First-principles data

Within PBEsol, vanadium on the Ti site in Ti2CGe MAX phase (1 out of 16) is found to have a DOS within ~0.4 eV of EF of 0.449 states/eV per atom.